{"compound": "monoclinic K₃Bi₂(AsO₄)₃", "space_group": "C2/c", "method": "r2SCAN shifted to the HSE06 gap with spin–orbit coupling", "n(0)": 1.88, "high-frequency dielectric constant": 3.53, "n at 589 nm": 1.93, "zero-frequency electronic birefringence Δn(0)": 0.020, "optical birefringence at 589 nm": 0.019, "Abbe coefficient": 26}
{"compound": "orthorhombic Ca₂CdSb₂", "space_group": "Pnma", "method": "r2SCAN+rVV10 shifted to the HSE06 gap", "n(0)": 3.33, "high-frequency dielectric constant": 11.1, "n at 589 nm": 4.40, "zero-frequency electronic birefringence Δn(0)": 0.162, "optical birefringence at 589 nm": 0.589, "optical absorption edge at 1 μm⁻¹ (direct transitions only) [eV]": 1.32}
{"compound": "rhombohedral Ag₃NSeO₃", "space_group": "R3c", "method": "r2SCAN shifted to the HSE06 gap", "n(0)": 2.20, "high-frequency dielectric constant": 4.84, "n at 589 nm": 2.34, "zero-frequency electronic birefringence Δn(0)": 0.021, "optical birefringence at 589 nm": 0.030, "optical absorption edge at 1 μm⁻¹ (direct transitions only) [eV]": 2.27}
{"compound": "Mg3TeO6", "space_group": "R-3", "method": "r2SCAN shifted to the HSE06 gap", "n(0)": 1.75, "high-frequency dielectric constant": 3.05, "n at 589 nm": 1.77, "zero-frequency electronic birefringence Δn(0)": 0.004, "optical birefringence at 589 nm": 0.004, "Abbe coefficient": 52}
{"compound": "triclinic Ag₂AsPS₄", "space_group": "P1", "method": "r2SCAN+rVV10 shifted to the HSE06 gap", "n(0)": 2.61, "high-frequency dielectric constant": 6.82, "n at 589 nm": 2.83, "zero-frequency electronic birefringence Δn(0)": 0.258, "optical birefringence at 589 nm": 0.343, "Abbe coefficient": 8.5}
{"compound": "tetragonal ordered Sn₀.₈Ge₀.₂Se", "space_group": "I4", "method": "r2SCAN+rVV10 shifted to the HSE06 gap", "n(0)": 5.90, "high-frequency dielectric constant": 34.8, "n at 589 nm": 5.45, "zero-frequency electronic birefringence Δn(0)": 0.635, "optical birefringence at 589 nm": 0.565, "optical absorption edge at 1 μm⁻¹ (direct transitions only) [eV]": 0.54}
{"compound": "monoclinic CdGa₂Br₆", "space_group": "C2/c", "method": "r2SCAN+rVV10 shifted to the HSE06 gap", "n(0)": 2.00, "high-frequency dielectric constant": 4.00, "n at 589 nm": 2.07, "zero-frequency electronic birefringence Δn(0)": 0.031, "optical birefringence at 589 nm": 0.035, "Abbe coefficient": 18}
{"compound": "Sr3ScAl2O8", "space_group": "C2/c", "method": "r2SCAN shifted to the HSE06 gap", "n(0)": 1.86, "high-frequency dielectric constant": 3.46, "n at 589 nm": 1.98, "zero-frequency electronic birefringence Δn(0)": 0.127, "optical birefringence at 589 nm": 0.245, "optical absorption edge at 1 μm⁻¹ (direct transitions only) [eV]": 2.45}
{"compound": "CsRbLiI3", "space_group": "Cmcm", "method": "r2SCAN+rVV10 shifted to the HSE06 gap", "n(0)": 1.80, "high-frequency dielectric constant": 3.22, "n at 589 nm": 1.84, "zero-frequency electronic birefringence Δn(0)": 0.013, "optical birefringence at 589 nm": 0.015, "Abbe coefficient": 27}
{"compound": "trigonal CeNi(PO₄)₂", "space_group": "P3̄m1", "method": "r2SCAN+U shifted to the HSE06 gap", "n(0)": 2.01, "high-frequency dielectric constant": 4.04, "n at 589 nm": 2.27, "zero-frequency electronic birefringence Δn(0)": 0.012, "optical birefringence at 589 nm": 0.076, "optical absorption edge at 1 μm⁻¹ (direct transitions only) [eV]": 2.36}
{"compound": "Tl3Bi2ScTe6", "space_group": "C2/m", "method": "r2SCAN+rVV10 shifted to the HSE06 gap", "n(0)": 4.09, "high-frequency dielectric constant": 16.7, "n at 589 nm": 6.68, "zero-frequency electronic birefringence Δn(0)": 0.010, "optical birefringence at 589 nm": 0.877, "optical absorption edge at 1 μm⁻¹ (direct transitions only) [eV]": 1.38}
{"compound": "trigonal RbLiHfF₆", "space_group": "P3̄1c", "method": "r2SCAN shifted to the HSE06 gap", "n(0)": 1.41, "high-frequency dielectric constant": 1.99, "n at 589 nm": 1.42, "zero-frequency electronic birefringence Δn(0)": 0.004, "optical birefringence at 589 nm": 0.004, "Abbe coefficient": 93}
{"compound": "monoclinic Na₂In₂IrO₆", "space_group": "C2/m", "method": "r2SCAN shifted to the HSE06 gap", "n(0)": 2.46, "high-frequency dielectric constant": 6.04, "n at 589 nm": 1.87, "zero-frequency electronic birefringence Δn(0)": 0.913, "optical birefringence at 589 nm": 2.784, "optical absorption edge at 1 μm⁻¹ (direct transitions only) [eV]": 1.50}
{"compound": "monoclinic TlPuTeO₆", "space_group": "C2/m", "method": "r2SCAN shifted to the HSE06 gap", "n(0)": 2.08, "high-frequency dielectric constant": 4.32, "n at 589 nm": 2.21, "zero-frequency electronic birefringence Δn(0)": 0.186, "optical birefringence at 589 nm": 0.340, "optical absorption edge at 1 μm⁻¹ (direct transitions only) [eV]": 2.37}
{"compound": "LiYbW2O8", "space_group": "P2/c", "method": "r2SCAN shifted to the HSE06 gap", "n(0)": 1.94, "high-frequency dielectric constant": 3.75, "n at 589 nm": 1.96, "zero-frequency electronic birefringence Δn(0)": 0.084, "optical birefringence at 589 nm": 0.089, "Abbe coefficient": 55}
{"compound": "rhombohedral Fr₂TlMo₃F₁₂", "space_group": "R3̄m", "method": "r2SCAN+U shifted to the HSE06 gap", "n(0)": 1.64, "high-frequency dielectric constant": 2.69, "n at 589 nm": 1.66, "zero-frequency electronic birefringence Δn(0)": 0.038, "optical birefringence at 589 nm": 0.041, "Abbe coefficient": 39}
{"compound": "tetragonal CsK₂AsS₄", "space_group": "I4̄2m", "method": "r2SCAN+rVV10 shifted to the HSE06 gap", "n(0)": 1.87, "high-frequency dielectric constant": 3.51, "n at 589 nm": 1.93, "zero-frequency electronic birefringence Δn(0)": 0.019, "optical birefringence at 589 nm": 0.020, "Abbe coefficient": 21}
{"compound": "monoclinic Rb₃KAg₂P₂", "space_group": "Pm", "method": "r2SCAN+rVV10 shifted to the HSE06 gap", "n(0)": 2.49, "high-frequency dielectric constant": 6.19, "n at 589 nm": 3.03, "zero-frequency electronic birefringence Δn(0)": 0.396, "optical birefringence at 589 nm": 0.920, "optical absorption edge at 1 μm⁻¹ (direct transitions only) [eV]": 2.15}
{"compound": "tetragonal BeInAlSe₄", "space_group": "I4̄", "method": "r2SCAN shifted to the HSE06 gap", "n(0)": 2.46, "high-frequency dielectric constant": 6.07, "n at 589 nm": 2.63, "zero-frequency electronic birefringence Δn(0)": 0.050, "optical birefringence at 589 nm": 0.063, "optical absorption edge at 1 μm⁻¹ (direct transitions only) [eV]": 2.65}
{"compound": "triclinic P₂Se₇", "space_group": "P1̄", "method": "r2SCAN+rVV10 shifted to the HSE06 gap", "n(0)": 2.91, "high-frequency dielectric constant": 8.47, "n at 589 nm": 3.72, "zero-frequency electronic birefringence Δn(0)": 0.701, "optical birefringence at 589 nm": 1.524, "optical absorption edge at 1 μm⁻¹ (direct transitions only) [eV]": 1.86}
{"compound": "CsPb(BF4)Br2", "space_group": "P-4m2", "method": "r2SCAN shifted to the HSE06 gap with spin–orbit coupling", "n(0)": 1.84, "high-frequency dielectric constant": 3.39, "n at 589 nm": 1.95, "zero-frequency electronic birefringence Δn(0)": 0.275, "optical birefringence at 589 nm": 0.391, "Abbe coefficient": 7.1}
{"compound": "monoclinic Cs₂GeS₄", "space_group": "C2/m", "method": "r2SCAN+rVV10 shifted to the HSE06 gap", "n(0)": 2.02, "high-frequency dielectric constant": 4.06, "n at 589 nm": 2.09, "zero-frequency electronic birefringence Δn(0)": 0.221, "optical birefringence at 589 nm": 0.251, "Abbe coefficient": 18}
{"compound": "cubic BaCaHfSnO₆", "space_group": "F4̄3m", "method": "r2SCAN shifted to the HSE06 gap", "n(0)": 1.96, "high-frequency dielectric constant": 3.83, "n at 589 nm": 1.99, "Abbe coefficient": 42, "optical absorption edge at 1 μm⁻¹ (direct transitions only) [eV]": 6.08, "theoretical blueshift of the absorption onset from the bandgap [eV]": 0.53}
{"compound": "triclinic C₁₈H₁₈ClFeN", "space_group": "P1̄", "method": "r2SCAN+rVV10 shifted to the HSE06 gap", "n(0)": 1.83, "high-frequency dielectric constant": 3.35, "n at 589 nm": 1.87, "zero-frequency electronic birefringence Δn(0)": 0.260, "optical birefringence at 589 nm": 0.300, "Abbe coefficient": 26}
{"compound": "K3Y3MnS8", "space_group": "R-3m", "method": "r2SCAN+rVV10 shifted to the HSE06 gap", "n(0)": 2.37, "high-frequency dielectric constant": 5.61, "n at 589 nm": 2.32, "zero-frequency electronic birefringence Δn(0)": 0.238, "optical birefringence at 589 nm": 0.167, "optical absorption edge at 1 μm⁻¹ (direct transitions only) [eV]": 1.58}
{"compound": "monoclinic RbBiMgTe₃", "space_group": "P2₁/m", "method": "r2SCAN shifted to the HSE06 gap with spin–orbit coupling", "n(0)": 3.04, "high-frequency dielectric constant": 9.27, "n at 589 nm": 3.19, "zero-frequency electronic birefringence Δn(0)": 0.537, "optical birefringence at 589 nm": 0.774, "optical absorption edge at 1 μm⁻¹ (direct transitions only) [eV]": 1.37}
{"compound": "hexagonal molybdenum(VI) oxide (MoO₃)", "space_group": "P6₃/m", "experiment": "MoO3 (Pnma): refractive index 2.3, electronic permittivity 5.31", "method": "r2SCAN shifted to the HSE06 gap", "n(0)": 2.06, "high-frequency dielectric constant": 4.23, "n at 589 nm": 2.12, "zero-frequency electronic birefringence Δn(0)": 0.139, "optical birefringence at 589 nm": 0.145, "Abbe coefficient": 24}
{"compound": "monoclinic TlAgHfS₃", "space_group": "P2₁/m", "method": "r2SCAN shifted to the HSE06 gap", "n(0)": 2.73, "high-frequency dielectric constant": 7.48, "n at 589 nm": 3.02, "zero-frequency electronic birefringence Δn(0)": 0.113, "optical birefringence at 589 nm": 0.189, "optical absorption edge at 1 μm⁻¹ (direct transitions only) [eV]": 2.30}
{"compound": "trigonal RbHoSnBr₆", "space_group": "P312", "method": "r2SCAN+rVV10 shifted to the HSE06 gap", "n(0)": 1.90, "high-frequency dielectric constant": 3.62, "n at 589 nm": 1.97, "zero-frequency electronic birefringence Δn(0)": 0.058, "optical birefringence at 589 nm": 0.074, "Abbe coefficient": 17}
{"compound": "trigonal Y₆MnSi₂S₁₄", "space_group": "P3", "method": "r2SCAN shifted to the HSE06 gap", "n(0)": 2.50, "high-frequency dielectric constant": 6.26, "n at 589 nm": 2.64, "zero-frequency electronic birefringence Δn(0)": 0.001, "optical birefringence at 589 nm": 0.007, "optical absorption edge at 1 μm⁻¹ (direct transitions only) [eV]": 2.69}
{"compound": "hexagonal ScH₂Cl₃", "space_group": "P6₃/mmc", "method": "r2SCAN+rVV10 shifted to the HSE06 gap", "n(0)": 1.70, "high-frequency dielectric constant": 2.90, "n at 589 nm": 1.74, "zero-frequency electronic birefringence Δn(0)": 0.111, "optical birefringence at 589 nm": 0.121, "Abbe coefficient": 27}
{"compound": "monoclinic Rb₃KTl₂I₆", "space_group": "C2/m", "method": "r2SCAN+rVV10 shifted to the HSE06 gap", "n(0)": 1.90, "high-frequency dielectric constant": 3.61, "n at 589 nm": 1.97, "zero-frequency electronic birefringence Δn(0)": 0.012, "optical birefringence at 589 nm": 0.016, "Abbe coefficient": 18}